According to r²SCAN, YCoSi [Pnma] (remark: the crystal is unstable) has a driving force (−ΔE) for reaction with solid copper of 0.20 eV per Cu atom. At the r²SCAN level, CsScHf3Zr8N16 [P-3m1, #164] (remark: the crystal is unstable) shows a driving force (−ΔE) for reaction with solid copper of 0.08 eV per Cu atom. At the r²SCAN level, Y4HfN5 [I4/m] (remark: the crystal is unstable) shows a driving force (−ΔE) for reaction with solid copper of 0.10 eV per Cu atom. At the r²SCAN level, Ta2N3Cl [Fmmm, #69] (remark: the crystal is unstable) shows a driving force (−ΔE) for reaction with solid copper of 0.92 eV per Cu atom. According to r²SCAN, titanium dioxide(B) has a driving force (−ΔE) for reaction with solid copper of 0.00 eV per Cu atom and a first-step copper uptake by weight of starting material of 0.0 %.